Computed values

* CoSi (space group P2_13), Mn_Si: PBEsol + defect scattering theory (remark: not checked against measurements; only the initial slope, as a whole at.% may add far less; the functionals differ widely) residual resistivity per atomic percent in the dilute limit 239 μΩ cm per at.%